Simulation summary

crystal & symmetry & case & functional & remark & result & lab value \\
\hline
rhodochrosite (manganous carbonate) & - & (10-10) plane strained biaxially by +1% & r2SCAN meta-GGA & - & net spin moment 0.00 μB/atom & - \\
AuGaO$_{2}$ & P4mm & - & HSEsol & - & theoretical band gap 0.00 eV & - \\
MoCoSi$_{4}$ & R-3m & 10 GPa & r2SCAN meta-GGA & - & D(E) averaged from about 0.2 eV below to about 0.2 eV above E$_{F}$ 0.327 states/eV per atom & - \\
LiZnSbS4 & I-4 & at 0.5 GPa & DFT (PBE) & - & theoretical band gap 1.80 eV & - \\
ZrVGe4 & F222 & - & SevenNet-0 (machine-learned potential) & - & enthalpy of formation -0.35 eV per atom & - \\
CdHgSe$_{2}$ & P3m1 & (11-20) plane strained biaxially by -1.5% & PET-MAD-S 1.6 (machine-learned potential) & - & E$_{strained}$ − E$_{unstrained}$ 2.404 meV atom⁻¹; avg. in-plane stress (+ = tension) -0.879 GPa & - \\
MoS2 & - & sheet & DFT-LDA & - & electron affinity (EA) 4.28 eV & - \\
NaFeO2 & R-3m & -0.8% uniaxial strain along [0001] & DFT (PBEsol) & - & D(E) averaged from about 0.2 eV below to about 0.2 eV above E$_{F}$ 0.796 states/eV per atom; mean carrier speed at the Fermi energy 0.546 10⁵ m/s; spin polarization near E$_{F}$ -100 %; maximum atom-resolved spin moment 0.931 μ_B & unstrained NaFeO2 (β, Pna21): ordered moment = 4.2 μB (for Fe, 290 K) \\
Mo$_{4}$S$_{4}$SeTe$_{3}$ & Pm & (001) plane strained biaxially by +0.5% & r2SCAN+D3(BJ) & - & hole effective mass (harmonic mean over directions) 1.114 mₑ; E$_{strained}$ − E$_{unstrained}$ 0.660 meV atom⁻¹; avg. in-plane stress (+ = tension) 1.088 GPa & - \\
HfVSe4 & P21/c & - & DFT (PBE) & doubtful: it includes the strain energy of another functional's geometry & enthalpy of formation -0.85 eV per atom & - \\
Sr$_{2}$HfZrO$_{6}$ & P4/mmm & - & AM05 & doubtful & hole effective mass (harmonic mean over directions) 1.237 mₑ & - \\
TiCoSi & P-62m & (0001) in-plane biaxial strain of -4.5%, no out-of-plane cell relaxation & DFT (PBE) & - & D(E) averaged from about 0.2 eV below to about 0.2 eV above E$_{F}$ 0.563 states/eV per atom & - \\
InGa3Se2S2 & P3m1 & at 2 GPa & PBE+D4 & - & CBM effective mass 0.13 mₑ & - \\
rock-salt indium monoantimonide & - & - & DFT-LDA & - & D(E) averaged from about 0.2 eV below to about 0.2 eV above E$_{F}$ 0.607 states/eV per atom; mean carrier speed at the Fermi energy 10.22 10⁵ m/s; G$_{H}$ 18.35 GPa; E$_{VRH}$ 49.96 GPa; elastic stiffness c11 130.0 GPa; elastic stiffness c12 25.19 GPa & InSb (zincblende, F-43m): shear modulus = 24.2 GPa (isotropic polycrystal average), Young's modulus = 61.9 GPa (isotropic polycrystal average) \\
HfTeSe$_{2}$ & - & two-dimensional crystal & DFT (PBEsol) & doubtful: it includes the strain energy of another functional's geometry & enthalpy of formation -0.90 eV per atom & - \\
NbWCo$_{4}$ & F-43m & - & PET-OMat-S (machine-learned potential) & - & longitudinal wave velocity of the polycrystalline aggregate 5.764 km/s; aggregate shear-wave velocity V$_{S}$ 3.183 km/s; θ$_{D}$ from elastic constants 457.0 K & - \\
HfSnSi$_{2}$O$_{8}$ & I-4m2 & - & DFT (PBE) & doubtful: it includes the strain energy of another functional's geometry & enthalpy of formation -2.54 eV per atom & - \\
CuZr & Cmcm & +2% axial strain in the [001] direction & SevenNet-0 (machine-learned potential) & - & atomic volume 17.7 Å³/atom & - \\
Li$_{2}$CuW$_{2}$O$_{8}$ & P-1 & - & revPBE & - & CBM effective mass 1.18 mₑ & - \\
Pt$_{6}$SbAs & I4mm & - & DFT (PBEsol) & doubtful & D(E) averaged from about 0.2 eV below to about 0.2 eV above E$_{F}$ 0.370 states/eV per atom & - \\
SnSi$_{7}$ & I-42m & - & DFT-LDA & - & bulk modulus B 85 GPa & - \\
LuCoMnO4 & R3m & -1.5% biaxial strain in the (0001) plane & PET-OMat-S (machine-learned potential) & - & atomic volume 12.2 Å³/atom & - \\
titanium (Ti) & P6/mmm & - & WC & - & D(E) averaged from about 0.2 eV below to about 0.2 eV above E$_{F}$ 0.971 states/eV per atom; mean carrier speed at the Fermi energy 2.298 10⁵ m/s & - \\
HfWSi$_{4}$ & F222 & - & DFT (PBE) & - & density of states at the Fermi level 0.279 states/eV per atom & - \\
Pd$_{2}$Ni$_{6}$Ge$_{7}$Si & Pm & (001) plane strained biaxially by -0.5% & r2SCAN meta-GGA & - & atomic volume 13.8 Å³/atom & - \\
WTaS$_{4}$ & P-3m1 & - & PW91 & doubtful & D(E) averaged from about 0.4 eV below to about 0.4 eV above E$_{F}$ 0.327 states/eV per atom & - \\
FeCo$_{2}$Ni & P3m1 & - & MACE-MPA-0 (machine-learned potential) & - & minimum optical phonon frequency ω$_{min}$ at the Γ point (imaginary modes negative) 85.55 cm-1 & - \\
ScInN$_{2}$ & C2/m & - & DFT-LDA & - & enthalpy of formation -1.12 eV per atom & - \\
AgCuSn$_{2}$ & P-3m1 & - & DFT (PBE) & without LO-TO splitting & highest Γ-point phonon frequency 186 cm-1 & - \\
LaNdO$_{3}$ & P3m1 & (0001) plane strained biaxially by +1.6% & DFT-LDA & - & maximum atom-resolved spin moment 2.808 μ_B; E$_{strained}$ − E$_{unstrained}$ 5.569 meV atom⁻¹; avg. in-plane stress (+ = tension) 3.811 GPa & - \\
caesium silver antimony chloride double perovskite & - & (001) in-plane biaxial strain of +3%, no out-of-plane cell relaxation & DFT (PBEsol) & - & static dielectric constant κ 19.2 & - \\
Sc3In2N5 & I4/mmm & - & DFT (PBE) & - & minimum optical phonon frequency ω$_{min}$ at the Γ point (imaginary modes negative) 93.88 cm-1 & - \\